Calculated properties

Ga_Si near the SiO$_{2}$/Al$_{0.25}$Ga$_{0.75}$N polar-face interfaces, Al$_{0.25}$Ga$_{0.75}$N(0001) metal face/a-SiO$_{2}$ interface 1, 6.0 Å into the SiO$_{2}$, at a site bonded to 4 O by r2SCAN (remark: one site in one model; includes a wider rearrangement of the stack; the same calculation in HSE06 missed its lab check) → Fermi level position above the Al$_{0.25}$Ga$_{0.75}$N VBM where the stable charge state changes between 0 and -1 0.32 eV